Computed values

[DFT-PBEsol] Ga4HgP4Se (#8), Sn_P (site 1 of 4), 1-in-12 replacement: calculated widest band gap in the vicinity of the Fermi level = 0.350 eV, calculated occupied-unoccupied gap = 0.000 eV
[hybrid DFT (HSE06)] ordered GeS0.375Se0.625 (#1), neutral S_Se (site 3 of 4), 32-atom simulation cell: calculated widest band gap in the vicinity of the Fermi level = 1.593 eV, calculated occupied-unoccupied gap = 1.593 eV